crystal	symmetry	theory	Eg(rock salt) − Eg(starting phase) at the DFT level [eV]	ΔV/V0 (original phase → B1) [%]
zinc-blende GaN	F-43m	the relaxation of a second structure type (r2SCAN)	-1.01	-17.6
zincblende GaSb	-	the relaxation of a second structure type (r2SCAN+rVV10)	-0.52	-18.1
wurtzite GaAs	P6_3mc, No. 186	the relaxation of a second structure type (r2SCAN+rVV10)	-1.04	-16.9
zincblende MgSe	F-43m, No. 216	the relaxation of a second structure type (r2SCAN)	-0.86	-22.1